Calculated properties

Calculations on Ba3Al5 (P63/mmc) with r²SCAN yield an interband imaginary permittivity ε″ at 3 eV of 15 and an interband imaginary permittivity ε″ at 5 eV of 4.0.

Calculations on La5ZnAl4 (P4/mmm) with r²SCAN yield a reflectivity (450 nm) of 69 %, a reflectivity (550 nm) of 59 %, a reflectivity (633 nm) of 58 % and a reflectivity (650 nm) of 59 %.

With r²SCAN, we obtain for MgRuSb (P4/nmm) a mean net atomic charge of Mg from Bader analysis of 1.58 e, a mean net atomic charge of Ru from Bader analysis of -1.01 e and a mean net atomic charge of Sb from Bader analysis of -0.57 e.

With r²SCAN+U, we obtain for Cs3Ag2PuCl9 (P-3m1) a per-atom electron population of the occupied Cs(5p) states of 6.0, a mean energy of the filled cesium 5p states measured from the Fermi level of -7.51 eV, a per-atom electron population of the occupied Ag(4d) states of 9.8, a mean energy of the filled silver 4d states measured from the Fermi level of -2.52 eV, a per-atom electron population of the occupied Pu(6d) states of 2.1 and a per-atom electron population of the occupied Pu(5f) states of 5.0.

With r²SCAN, we obtain for Sc4In (I4/mmm) a mean net atomic charge of In from Bader analysis of -1.50 e.

Calculations on CsBaBiI6 (P312) with r²SCAN+rVV10 yield a shortest Bi–I distance of 3.09 Å, a shortest Ba–I distance of 3.43 Å and a shortest Cs–I distance of 3.77 Å.

Calculations on Mo6ZnSi (Pm-3) with r²SCAN yield a zz component of the Mo electric-field-gradient tensor in its principal axis system of 8.68 ×10²¹ V/m², an electric field gradient asymmetry η at the molybdenum nucleus of 0.44, a modulus of the molybdenum nuclear quadrupole coupling e²Qq/h of 4.62 MHz, a position of the highest-frequency peak in the molybdenum NQR spectrum of 1.34 MHz, a zz component of the Zn electric-field-gradient tensor in its principal axis system of 0.00 ×10²¹ V/m² and a zz component of the Si electric-field-gradient tensor in its principal axis system of 0.00 ×10²¹ V/m².

With r²SCAN, we obtain for ScHfNi10 (Pmmm) a magnetisation μ_0M of 0.27 T and a spin polarization P at the Fermi energy of -46 %.

With r²SCAN, we obtain for Y4AuO7 (C2/m) a CIELAB lightness L* of 41, a colour parameter a* of 0.00, a CIELAB b* of -10 and a CIE 1976 a,b chroma of 10.

With r²SCAN, we obtain for Cu6GaSi (P-6m2) a mean net atomic charge of Cu from Bader analysis of -0.04 e, a mean net atomic charge of Ga from Bader analysis of 0.24 e and a mean net atomic charge of Si from Bader analysis of 0.01 e.

Calculations on Mg3Rh3Sn (R-3m) with r²SCAN yield a zz component of the Mg electric-field-gradient tensor in its principal axis system of 2.41 ×10²¹ V/m², an electric field gradient asymmetry η at the magnesium nucleus of 0.23, a modulus of the magnesium nuclear quadrupole coupling e²Qq/h of 11.6 MHz, a position of the highest-frequency peak in the magnesium NQR spectrum of 3.44 MHz, a zz component of the Rh electric-field-gradient tensor in its principal axis system of 3.85 ×10²¹ V/m² and an electric field gradient asymmetry η at the rhodium nucleus of 0.54.

With r²SCAN, we obtain for Rb4H4Te2O10·10H2O (P-1) a per-atom electron population of the occupied Te(5p) states of 1.3, a DOS-weighted average of E − E_VBM over occupied Te 5p states of -4.95 eV, a per-atom electron population of the occupied O(2p) states of 5.0 and a DOS-weighted average of E − E_VBM over occupied O 2p states of -2.49 eV.

Calculations on telluronevskite (Bi3TeSe2) (P-3m1) with r²SCAN+rVV10 yield a shortest Bi–Se distance of 2.89 Å, a distance between nearest bismuth atoms of 3.01 Å and a shortest Bi–Te distance of 3.04 Å.

Calculations on Zn2Ti2SnO7 (Cmc21) with r²SCAN yield a per-atom electron population of the occupied Sn(5p) states of 1.0, a DOS-weighted average of E − E_VBM over occupied Sn 5p states of -3.61 eV, a per-atom electron population of the occupied O(2p) states of 5.0 and a DOS-weighted average of E − E_VBM over occupied O 2p states of -3.39 eV.

With r²SCAN, we obtain for Cu2NiBS4 (I-4) a V/N of 16 Å³ per atom.

With r²SCAN+rVV10, we obtain for C6H12N4OS (P-1) a modulus of rigidity (G) of 7.9 GPa, a Young's modulus of 20.5 GPa, a Poisson's ratio of 0.30, a ρ_calc of 1.47 g/cm^3, a bulk modulus of 14.1 GPa and a universal elastic anisotropy index of 12.

With r²SCAN, we obtain for SrNiRhGe2 (P4/nmm) a resistivity–mean free path product along the worst axis of 28.2 ×10⁻¹⁶ Ω m².

With r²SCAN, we obtain for LaCu2Al4Si (P4/nmm) an electronic density of states at the Fermi level N(E_F) of 0.21 per eV per atom.

Calculations on Ti6NiGe2 (P-62m) with r²SCAN yield a shortest Ti–Ni distance of 2.43 Å and a shortest Ti–Ge distance of 2.69 Å.

Calculations on KIrCl2F4 (P42/mcm) with r²SCAN yield a modulus of the chlorine nuclear quadrupole coupling e²Qq/h of 41.9 MHz, a position of the highest-frequency peak in the chlorine NQR spectrum of 21.5 MHz, a zz component of the F electric-field-gradient tensor in its principal axis system of 17.7 ×10²¹ V/m² and an electric field gradient asymmetry η at the fluorine nucleus of 0.29.

Calculations on Na2PO2N (Cmc21) with r²SCAN yield an electron density-of-states effective mass of 0.51 m₀, a N_c at 300 K of 9.3e+18 cm⁻³, an energy of the next conduction band above the lowest one of 3.02 eV, a m_h of 8.0 m₀, a density of states effective mass of holes of 11 m₀ and a valence-band effective DOS at 300 K of 8.9e+20 cm⁻³.

With r²SCAN, we obtain for LaCu2Ga2 (I4/mmm) a La 5d PDOS at E_F (states/eV/La atom) of 1.05, a La 4f PDOS at E_F (states/eV/La atom) of 0.082, a Cu 3d PDOS at E_F (states/eV/Cu atom) of 0.13, a Ga 4s PDOS at E_F (states/eV/Ga atom) of 0.052 and a Ga 4p PDOS at E_F (states/eV/Ga atom) of 0.52.

With r²SCAN, we obtain for ZrPd9Cu2 (P4/mmm) a plasma frequency ω_p of 3.64 eV, an RMS Fermi velocity of 2.95 ×10⁵ m/s, a ρλ of 13.6 ×10⁻¹⁶ Ω m², a minimum plasma frequency of 3.45 eV, a plasma frequency along the direction where it is highest of 3.73 eV and a product of bulk resistivity and mean free path (ρ_0λ) along the optimal axis of 13.6 ×10⁻¹⁶ Ω m².

Calculations on Pb2YSbO6 (C2/m) with r²SCAN yield a dE_g/dP of -8.7 meV/GPa, a calculated hydrostatic deformation potential of the gap (dE_g/dlnV) of 1.21 eV, a calculated volume deformation potential of the minimum direct band gap of 1.10 eV and a bulk modulus of 139 GPa.